{"compound": "Sc3MoN4 (scandium molybdenum nitride)", "space_group": "P-1, triclinic", "system": "non-spin-polarized", "method": "r2SCAN", "density [g cm⁻³]": 5.48, "cohesive energy (E_coh) [eV atom⁻¹]": 6.37, "DOS at the Fermi level [per eV per atom]": 0.154}
{"compound": "M-NdNbO4", "method": "r2SCAN", "density [g cm⁻³]": 6.22, "energy relative to competing phases [meV/atom]": -94}
{"compound": "SrGaH5 (strontium gallium hydride)", "space_group": "Pnma, orthorhombic", "method": "r2SCAN", "density [g cm⁻³]": 3.06, "energy relative to competing phases [meV/atom]": 25, "cohesive energy (E_coh) [eV atom⁻¹]": 2.63}
{"compound": "V16NSe15", "space_group": "Cm, monoclinic", "method": "r2SCAN", "density [g cm⁻³]": 5.88, "energy relative to competing phases [meV/atom]": 78, "cohesive energy (E_coh) [eV atom⁻¹]": 4.67}
{"compound": "Sc5HfN5 (scandium hafnium nitride)", "space_group": "C2/m, monoclinic", "method": "r2SCAN", "density [g cm⁻³]": 5.71, "energy relative to competing phases [meV/atom]": 28, "cohesive energy (E_coh) [eV atom⁻¹]": 6.56, "DOS at the Fermi level [per eV per atom]": 0.28}
{"compound": "ZnAlPSe", "space_group": "R3m, rhombohedral", "method": "r2SCAN+rVV10", "density [g cm⁻³]": 3.94, "energy relative to competing phases [meV/atom]": 8, "cohesive energy (E_coh) [eV atom⁻¹]": 3.69}
{"compound": "Tb-Tl compound Tb2Tl", "space_group": "P63/mmc, hexagonal", "system": "non-spin-polarized", "method": "r2SCAN", "density [g cm⁻³]": 10.25, "DOS at the Fermi level [per eV per atom]": 1.521}
{"compound": "Zr-Mo-Al compound ZrMoAl6", "space_group": "P4/mmm, tetragonal", "method": "r2SCAN+rVV10", "density [g cm⁻³]": 4.54, "energy relative to competing phases [meV/atom]": 27, "cohesive energy (E_coh) [eV atom⁻¹]": 4.71, "DOS at the Fermi level [per eV per atom]": 0.29}